Crystal, Space group, Method, Cell volume per atom [Å^3/atom]
Cs2OsZnC6N6, Fm-3m, MACE-MPA-0 (machine-learned potential), 19.6